Simulation summary

compound & space group & system & theory & remark & result \\
\hline
Ni$_3$AgCuIn & P$\bar{6}$m2 & at a pressure of 2.5 GPa & DFT (PBEsol) & - & average volume per atom 13.0 Å3/atom \\
Sn3C2Ge & Imm2 & - & DFT (PBEsol) & - & density of electronic states g(E) within roughly 0.2 eV on either side of the Fermi level 0.104 states/eV per atom \\
Ti2CoSi & F-43m & - & DFT (PBE) & without LO-TO splitting & top zone-centre optical mode 324 cm^-1 \\
LaSnPt$_2$ & P4/mmm & - & DFT (r2SCAN) & - & elastic stiffness coefficient c$_{33}$ 146.6 GPa; elastic stiffness coefficient c$_{44}$ 13.96 GPa; Voigt-Reuss-Hill Poisson ratio ν$_{VRH}$ 0.409; polycrystalline longitudinal sound velocity 3.361 km/s; shear sound speed (polycrystalline) 1.317 km/s; Debye temperature from elastic constants 159.9 K \\
ordered RbSr$_{0.5}$Ca$_{0.5}$Br$_3$ & P2$_1$/c & - & PBE+D3(BJ) & doubtful: it includes the strain energy of another functional's geometry & formation energy -2.21 eV/atom \\
Sc$_2$In$_3$BN$_6$ & Cm & - & PET-OMat-S (machine-learned potential) & - & formation energy -0.52 eV/atom \\
Cs$_4$AsF & R$\bar{3}$m & - & DFT (PBEsol) & - & formation energy -0.97 eV/atom \\
HfWO$_4$ & Cmmm & - & DFT (PBEsol) & - & density of electronic states g(E) within roughly 0.2 eV on either side of the Fermi level 0.699 states/eV per atom \\